| compound | symmetry | method | bulk modulus [GPa] |
|---|---|---|---|
| Ni2CuIn | I4/mmm | PBEsol | 166 |